First-principles data

Q: What does PBE0-D3(BJ)//ωB97X-D3(BJ) give for the gas-phase dissociative ionization e⁻ + Rh(thd)(CO) → Rh(thd)⁺ + CO + 2 e⁻ (thd: 2,2,6,6-tetramethyl-3,5-heptanedionato) (remark: not checked against measurements)?
A: The thermodynamic energy threshold E_thr at 0 K is 9.03 eV.

Task: estimate the HSE06 on r²SCAN geometries result for an O atom (bonded to 1 In and 2 Ga at 1.81 to 2.10 Å) in non-crystalline In-Ga oxide of metal composition In:Ga = 1:1 (defect-free, quenched sample 3) (remark: such values missed their lab check; a learned potential made the glass; the sign means little, as η is near 1).
Answer: C_Q(¹⁷O) 3.35 MHz

Q: What does r2SCAN give for a Zn atom (bonded to 4 O at 1.91 to 2.04 Å) (the higher in coupling of 2 such) in amorphous In-Ga-Zn oxide (In:Ga:Zn = 1:1:4) (defect-free, quenched sample 3) (remark: such values missed their lab check; a learned potential made the glass)?
A: The C_Q(⁶⁷Zn) is 19.6 MHz and the EFG asymmetry parameter η is 0.38.

Q: What does r²SCAN+rVV10//rev-vdW-DF2 give for the loss of one Br atom from adsorbed AlBr3 to the Mo(111) surface, leaving AlBr2* and Br* (remark: this method puts whole depositions too far uphill)?
A: The reaction energy with each species adsorbed separately is -0.44 eV.

Q: What does one-shot HSE06 on r²SCAN+rVV10 orbitals and geometries give for an unsupported 8-cation-layer HfO2 (011) slab cleaved from the monoclinic P21/c phase (with 4 H2O taken up on each face per 37 Å² cell) (remark: not checked against measurements)?
A: The relative energy (references: bulk monoclinic P21/c and free H2O, 0 K) is -112.9 meV per cation.

Q: What does RPBE on r²SCAN geometries give for Sc substituting for Ru at the (110) antiphase boundary in RuAl in Pm-3m, #221 (with a shift of 1/2[1-11], after sliding sideways from the ideal structure) (remark: not checked against measurements)?
A: The segregation energy at the site closest to the fault plane (negative = bound) is 0.058 eV and the ΔE_seg (most favorable site near the fault, negative = segregation favored) is -0.026 eV.

Q: What does r²SCAN+rVV10 give for initially bare a-Al2O3 with 7.2 HCl adsorbed per nm² (1.11 nm² cell) (remark: a rebuilt layer, which a real surface needn't reach; one patch of a glass that a learned potential made)?
A: The q_H from Bader charge analysis, averaged over added H with 1 O in the first coordination shell is 0.62 e and the mean H-O bond length for added H bonded to 1 O is 0.981 Å.

Task: estimate the r²SCAN on r²SCAN+rVV10 geometries result for a surface Ru atom (bonded to H and 9 Ru, and to C of the adsorbate; 1.2 Å below the adsorbate-free surface's top heavy atom) beside reacted AlMe3 (split into C2H6Al (on O and Ru) and CH3 (on Ru)) on Ru(0001) slab with an ordered (2×2) overlayer of O adatoms in threefold hcp positions (¼ monolayer) (coverage 0.99 per nm²) (remark: other products may be lower).
Answer: ground-state Bader charge of Ru 0.08 e and Q_Bader of Ru (final state, incl. core-hole charge) -0.21 e

Q: What does r2SCAN give for an H atom (neighbours Ga at 2.13 Å (which has 4 O), Ga at 2.17 Å (4 O); nearest O at 1.93 and 2.25 Å) with the most spin in its sphere at interstitial H (charge 0; as H on metal; nearest metals Ga at 2.1 Å, Ga at 2.2 Å, Ga at 2.9 Å, Ga at 2.9 Å and In at 3.1 Å) in non-crystalline In-Ga oxide of metal composition In:Ga = 1:5 (remark: a learned potential made the glass; the structure isn't a minimum in HSE06; this form is never the stable one in HSE06)?
A: The isotropic part of the ¹H hyperfine tensor is 1114 MHz, the smallest-magnitude eigenvalue of the ¹H hyperfine matrix is 1106 MHz, the principal hyperfine parameter Aii of ¹H (second largest in magnitude) is 1113 MHz and the ¹H A-tensor principal value (largest by absolute value) is 1121 MHz.

Q: What does r²SCAN+rVV10 on r²SCAN geometries give for an Sc atom inserted into amorphous Al2O3 (mean over cells' lowest sites) (remark: not checked against measurements; a learned potential made the glass; charge or spin leaves the guest in some cells)?
A: The ε(+/0) − Ev is 4.29 eV.

Task: estimate the r2SCAN result for the 10 non-hydroxyl O atoms (those within 4 Å of the defect) at interstitial H (charge -1; as a hydroxyl; nearest metals In at 2.6 Å, Ga at 2.8 Å, Ga at 2.8 Å, In at 2.9 Å and Ga at 3.0 Å) in non-crystalline In-Ga oxide of metal composition In:Ga = 3:1 (remark: not checked against measurements; a learned potential made the glass; it may ionize in a larger cell; metals trap two of the electrons, and in HSE06 such forms are almost never as stable as charge +1; without the cell's charged background, about 0.2 eV higher per unit of positive charge).
Answer: mean initial-state O 1s core-level shift (CLS) in binding energy vs. the same atoms without the defect -0.13 eV

Task: estimate the ωB97M-V//ωB97X-D3(BJ) result for the reaction ReO2Cl3(g) + e⁻ → ReO2Cl2(g) + Cl⁻(g) (remark: not checked against measurements).
Answer: thermodynamic energy threshold E_thr at 0 K -1.79 eV

Task: estimate the r²SCAN+rVV10 result for one H2 molecule in amorphous SiO2 of ordinary density, built by bond switching (at one cell's bottleneck, in a ring of 8 Si and 8 O atoms, centred 2.12 Å from the nearest atom of the undisturbed glass, closest contact H to O 2.41 Å) (remark: the glass is a bond-switching model).
Answer: jump length across the barrier 6.4 Å, largest net host-atom displacement for the hop across the barrier 0.0 Å, activation energy for that single hop out of the shallower well (coarser computational settings) 0.41 eV and ETS − E(deeper site) for that single hop at coarser settings 0.41 eV

Task: estimate the detailed balance with unit sticking on rev-vdW-DF2 result for BHCl2 adsorbed on the Cu (111) facet (remark: this method missed its lab check on binding energies).
Answer: common logarithm of the desorption rate coefficient k_des in s⁻¹ at 200 °C 9.8, common logarithm of the desorption rate coefficient k_des in s⁻¹ at 300 °C 10.9 and common logarithm of the desorption rate coefficient k_des in s⁻¹ at 400 °C 11.6

Task: estimate the r²SCAN+rVV10 result for the reaction CH3* + H* → CH4(g) (recombinative desorption) at two neighbouring top atoms (Ga-CH3 and Ga-H) on GaN(0001) with H background coverage around the reaction site (H on three top atoms in four, 1.05 nm² cell) (remark: not checked against measurements).
Answer: E_rxn to fully separated products 2.11 eV, reaction energy to the adsorbed products, before desorption 2.04 eV and product desorption energy 0.08 eV

Q: What does detailed balance with unit sticking on rev-vdW-DF2 give for SiH3Cl(ads) on IrSi(011) (b < a < c setting) with outermost Si layer (remark: this method missed its lab check on binding energies; some starts fell apart, so it may be short-lived)?
A: The common logarithm of the desorption rate coefficient k_des in s⁻¹ at 200 °C is 11.3, the common logarithm of the desorption rate coefficient k_des in s⁻¹ at 300 °C is 11.9 and the common logarithm of the desorption rate coefficient k_des in s⁻¹ at 400 °C is 12.2.

Q: What does r²SCAN+rVV10 give for the reaction Cl* + H* → HCl(g) (recombinative desorption) at the two atoms of one dimer (Si-Cl and Ge-H) on otherwise clean Si0.5Ge0.5(001)-(2×1) strained to the Si lattice constant (−2.0%) (2.36 nm² cell) (remark: this method missed its lab check on barriers; no saddle was found; one random arrangement of the alloy)?
A: The activation barrier is 2.50 eV and the overall reaction barrier, maximum energy rise from any state to a subsequent state, including product desorption is 2.50 eV.

Q: What does r2SCAN give for an ordered alloy with Ge on 1 of 8 Al sites in AlN in P63mc (wurtzite structure, neutral Al7GeN8 cell of symmetry P3m1)?
A: The mean a-axis lattice parameter in terms of the host cell is 3.131 Å, the average lattice parameter c referred to the host unit cell is 5.071 Å and the (V_alloy − V_host) per Ge atom is 6.0 Å³.

Task: estimate the r²SCAN+rVV10 result for a free-standing β-Ga2O3 (-201) slab (C2/m phase) with 6 cation layers (indexed on a 12.2 × 3.0 × 5.8 Å cell, 2×1 cell, with 4 HF taken up on each face per 45 Å² cell) (remark: the same calculation in HSE06 missed its lab check; sensitive to the arrangement of H; the k-mesh can miss a band edge).
Answer: IP (bulk VBM, average of both sides) 6.83 eV

Q: What does rev-vdW-DF2//r²SCAN+rVV10 give for a full inhibitor layer of acetic acid (bound by AcOH + OH* → C2H3O2* + H2O) on a-Ta2O5 slab with 4.7 surface OH per nm² (1.27 nm² cell, 3.9 molecules per nm²) (remark: r2SCAN+rVV10 missed its lab check on layers' densities and losses; one patch of a glass that a learned potential made; the slab has a lower form)?
A: The total reaction energy of the layer divided by its number of molecules is -0.24 eV and the adsorption reaction energy of the weakest-bound molecule in the layer (negative = exothermic) is -0.02 eV.

Task: estimate the RPBE result for pseudomorphic Pd/Cu(100) (remark: the same calculation in r2SCAN+rVV10 missed its lab check on wetting; this method wrongly makes the bulk metal magnetic).
Answer: energy change per atom on transferring metal from its unstrained bulk to monolayer 1 (negative when it wets) -0.09 eV, per-atom energy of added monolayer 2 with the unstrained bulk metal as zero 0.14 eV, per-atom energy of added monolayer 3 with the unstrained bulk metal as zero 0.11 eV and first-monolayer wetting energy per unit area relative to the bulk metal (negative = wetting) -0.21 J/m²

Task: estimate the LAK on r²SCAN geometries result for an O atom (bonded to 4 In at 2.13 to 2.25 Å) in amorphous In-Zn oxide (In:Zn = 5:1) (defect-free, quenched sample 1) (remark: such values missed their lab check; a learned potential made the glass).
Answer: C_Q(¹⁷O) -1.22 MHz

Q: What does r2SCAN give for an extra Ru atom in amorphous TiN (relaxed from the largest voids, mean over sites) (remark: not checked against measurements; a learned potential made the glass; the glass settled further at some sites)?
A: The incorporation energy with respect to bulk Ru is 0.99 eV.

Q: What does r2SCAN give for an O atom (bonded to 3 In and 1 Zn; 3.66 Å from the defect) at interstitial H (charge -1; as H on metal; nearest metals In at 1.8 Å, In at 2.2 Å, Zn at 2.4 Å, In at 2.5 Å and In at 3.1 Å) in amorphous In-Ga-Zn-O (In:Ga:Zn = 4:2:3) (remark: not checked against measurements; a learned potential made the glass; usually not the lowest form at this charge; without the cell's charged background, about 0.2 eV higher per unit of positive charge; with the core hole its sign may differ)?
A: The initial-state O 1s core-level binding energy shift relative to the O average in the defect-free film is -0.03 eV and the initial-state O 1s core-level binding energy shift relative to the same atom in the defect-free structure is -0.03 eV.

Task: estimate the ωB97M-V without VV10//ωB97X-D3(BJ) result for gaseous HOCH2CH2OH (name: ethylene glycol).
Answer: molecular dipole moment 2.48 D and mean static electronic polarisability 5.62 Å³

Task: estimate the ωB97M-V/C-PCM//B3LYP-D4 result for the aqueous cleavage of the Si-Si bond of SiH(OH)-SiH2 in the ring SiH(OH)(SiH2)4 (a cluster model of amorphous silicon) by water (3 further explicit waters, in pure water, direct path with no adduct) (remark: this method missed its lab check; the change with temperature is unreliable).
Answer: log10 of the Eyring rate constant per bond (s⁻¹) in pure water at 80 °C -2.6 and log10 of the Eyring rate constant per bond (s⁻¹) in pure water at 160 °C -1.4

Task: estimate the PBEsol ΔSCF on r²SCAN+rVV10 geometries result for an N atom (bonded to 3 C, and to W of the surface; one of 2 alike) of intact adsorbed 1,3-dimethylimidazol-2-ylidene on pristine W(110) (coverage 0.88 per nm²) (remark: its lab check passed, but had no case like this).
Answer: EB(N 1s) (EF = 0, calibrated to one experimental line) 400.34 eV

Q: What does DD-RSH-CAM give for a substitutional Y impurity at the Dy site (Y_Dy) in cubic Dy2O3 (on the 8a site with 6 O neighbours at a mean 2.28 Å) (remark: this charge state isn't settled)?
A: The closest yttrium–oxygen distance, charge state -2 is 2.26 Å and the Y off-site displacement, q = -2 is 0.20 Å.

Q: What does a mean-field microkinetic model on rev-vdW-DF2 (worse than guessing on published processes) give for the RhAl film grown by thermal ALD from successive Rh(CH2CHCH2)3, Al(CH3)2Cl and H2 exposures, in that order, on Al/Rh-terminated RhAl(110) (doses: 10 Pa for 2 s then 100 Pa for 10 s then 100 Pa for 10 s, with 5 s purges) (remark: this model missed its lab check; the model has no sink for the precursor's carbon, so any that stays limits growth; by-products leave only because the model's crowding weakens their binding; self-limited growth, with solid C favoured)?
A: The net Al gain per ALD cycle at a substrate temperature of 200 °C is 1.6 atoms/nm² and the net Rh gain per ALD cycle at a substrate temperature of 200 °C is 1.6 atoms/nm².

Task: estimate the r2SCAN result for the shifted (110) antiphase boundary in GaP in F-43m, #216 (after sliding sideways from the ideal structure, repeated every 29 Å) (remark: not checked against measurements).
Answer: calculated band gap of the perfect crystal 1.848 eV

Q: What does ωB97X-D3(BJ) give for gaseous Si2H3 (name: disilenyl radical)?
A: The silicon–silicon distance is 2.260 Å, the minimum Si-H bond length is 1.486 Å and the maximum Si–H bond length is 1.521 Å.

Q: What does HSE06 give for the C interstitial (C_i) in beta-Si3N4 (charge +3, spin 1/2, about Cs symmetry, nucleus: Si with 4 N at 1.70 to 1.87 Å, 2.35 Å from the atom with the most spin, mean of 2 alike)?
A: The spin density integrated over the atom's Voronoi cell is 0.027 electrons, the s-orbital spin population in the atom's PAW sphere is 0.003 electrons, the p-orbital spin population in the atom's PAW sphere is 0.001 electrons and the d-orbital spin population in the atom's PAW sphere is 0.010 electrons.